DFT results

* α-cristobalite SiO2(101) with 4.9 single silanols per nm², band of the C-O stretch of CO bonded to Ru (the higher in wavenumber of 2 such; one mode per cell) at the reacting site after the step O-Ru(C5H5)(CO)2* + H2O → O-Ru(OH)(CO)2* + CpH (earlier: RuCpEt(CO)2 binds at O-H and loses Et as C2H6), 1.6 nm² cell: r2SCAN+rVV10 (remark: the product may have lower forms) mean length of the stretching bonds 1.146 Å, Cartesian force constant between the bond's two atoms (along the bond) 103.9 eV/Å²
* adsorbate-free Ge(100) with tilted dimers in a p(2×2) arrangement, band of the C-H stretch of CH3 bonded to N (the higher in wavenumber of 2 such; one mode per cell) at the reacting site after the step Hf(NEtMe)4 → Hf(NEtMe)3* + NEtMe*, 1.3 nm² cell: rev-vdW-DF2 (remark: the product may have lower forms) mean length of the stretching bonds 1.111 Å
* (0001) surface of β-Si3N4 bearing 6.0 NH2 and 6.0 NH per square nanometer, band of the symmetric N-H stretch of NH2 bonded to Si (one mode per cell) at the reacting site after the step N-H* + HfCl4 → N-HfCl3* + HCl, 1.5 nm² cell: rev-vdW-DF2 (remark: the product may have lower forms) mean length of the stretching bonds 1.018 Å
* Si(100)-(2×1) surface made up of H–Si–Si–OH dimers with all OH groups on one side of the row, band of the Si-O stretch of O bonded to Mo and Si (mixed with the symmetric Mo-O stretch of O bonded to Mo and Si; the higher in wavenumber of 2 such; one mode per cell) at the reacting site after the step O-H* + O-MoO2Cl* → (O)2MoO2* + HCl (earlier: MoO2Cl2 binds at O-H and loses Cl as HCl), 1.2 nm² cell: r2SCAN+rVV10 (remark: the product may have lower forms) mean length of the stretching bonds 1.685 Å, Cartesian force constant between the bond's two atoms (along the bond) 18.0 eV/Å², share of the named motion in the band 64 %
* adsorbate-free InAs(110), band of the In-O stretch of O bonded to In and Mo (mixed with the skeletal bend at Mo bonded to As, Cl and two O; skeletal bend at In bonded to three As and O; one mode per cell) at the reacting site after the step MoO2Cl2 → MoO2Cl* + Cl*, 1.6 nm² cell: rev-vdW-DF2 (remark: the product may have lower forms) mean length of the stretching bonds 2.472 Å
* hydroxylated α-Al2O3(0001) (15.3 bridging OH/nm²), band of the O-H stretch of hydrogen-bonded OH bonded to two Al and Hf (the higher in wavenumber of 2 such; one mode per cell) at the reacting site after the step O-H* + Hf(OMe)4 → O-Hf(OMe)3* + MeOH, 1.4 nm² cell: rev-vdW-DF2 (remark: the product may have lower forms) mean length of the stretching bonds 0.978 Å
* a-InGaZnO4 with 6.9 surface OH sites per nm², band of the Al-O stretch of OH bonded to Al (mixed with the Al-O stretch of O bonded to Al, Ga and Zn; the higher in wavenumber of 2 such; one mode per cell) at the reacting site after the step O-AlMe(OiPr)* + H2O → O-Al(OH)(OiPr)* + CH4 (earlier: AlMe2(OiPr) monomer binds at O-H and loses Me as CH4), 1.2 nm² cell: rev-vdW-DF2 (remark: one small patch, and a learned potential made the glass; the product may have lower forms) mean length of the stretching bonds 1.718 Å
* bare Rh(111), band of the C-H stretch of CH2 bonded to C and two Rh (mixed with the C-H stretch of CH3 bonded to C; the higher in wavenumber of 2 such; one mode per cell) at the reacting site before the step Et* + H* → C2H6 (earlier: C2H6 dissociates at a bond to H), 1.0 nm² cell: rev-vdW-DF2 mean length of the stretching bonds 1.106 Å
* hydroxylated monoclinic HfO2(-111), with 2.3 terminal OH and 2.3 bridging OH per nm², band of the Hf-O stretch of O bonded to two Hf and Ru (mixed with the skeletal bend at Hf bonded to six O; one mode per cell) at the reacting site after the step O-H* + Ru(EtCp)(dmpd) → O-Ru(EtCp)* + Hdmpd (dmpd = 2,4-dimethylpentadienyl), 1.3 nm² cell: rev-vdW-DF2 (remark: the product may have lower forms) mean length of the stretching bonds 2.006 Å
* bare Ru(0001), band of the W-F stretch of F bonded to Ru and W (mixed with the skeletal bend at W bonded to five F and three Ru; the lower in wavenumber of 2 such; one mode per cell) at the reacting site before the step WF5* → WF4* + F* (earlier: WF6 dissociates at its bond to F), 1.0 nm² cell: r2SCAN+rVV10 mean length of the stretching bonds 2.023 Å, Cartesian force constant between the bond's two atoms (along the bond) 7.6 eV/Å², share of the named motion in the band 30 %
* bare W(110), band of the antisymmetric W-O stretch of O bonded to Mo and two W (one mode per cell) at the reacting site before the step MoO2Cl* → MoO2* + Cl* (earlier: MoO2Cl2 dissociates at its bond to Cl), 1.1 nm² cell: DFT-PBEsol (remark: other bonds also changed, which the equation doesn't show) mean length of the stretching bonds 2.144 Å
* (10-10) surface of AlN with one NH2 group bonded to each outermost aluminum and one hydrogen atom to each outermost nitrogen, band of the Al-N stretch of NH2 bonded to Al and Hf (2 modes per cell) at the reacting site after the step N-H* + N-Hf(NH2)3* → (N)2Hf(NH2)2* + NH3 (earlier: HfCl4 binds at N-H and loses Cl as HCl, then NH3 replaces the grafted group's Cl with NH2, releasing HCl (three times)), 0.9 nm² cell: DFT-PBEsol (remark: the product may have lower forms) mean length of the stretching bonds 1.891 Å
* clean Si0.75Ge0.25(001)-2×1, band of the symmetric As-H stretch of AsH2 bonded to Si (one mode per cell) at the reacting site after the step AsH3(g) → AsH2* + H* (at the two atoms of one dimer (bare Si and bare Si)), 2.4 nm² cell: r2SCAN+rVV10 (remark: the product may have lower forms) mean length of the stretching bonds 1.525 Å, Cartesian force constant between the bond's two atoms (along the bond) 16.4 eV/Å²
* adsorbate-free GaN(10-10), band of the antisymmetric Ga-N stretch of N bonded to three Ga and Hf (mixed with the symmetric Hf-N stretch of N bonded to three Ga and Hf; the highest in wavenumber of 3 such; one mode per cell) at the reacting site after the step Hf(NMe2)4 → Hf(NMe2)3* + NMe2*, 1.0 nm² cell: rev-vdW-DF2 (remark: the product may have lower forms) mean length of the stretching bonds 1.944 Å
* bare monoclinic WO3(001), band of the Mo-Cl stretch of Cl bonded to Mo (mixed with the W-O stretch of O bonded to Mo and W; one mode per cell) at the reacting site after the step MoO2Cl2 → MoO2Cl* + Cl*, 1.1 nm² cell: DFT-PBEsol (remark: the product may have lower forms) mean length of the stretching bonds 2.224 Å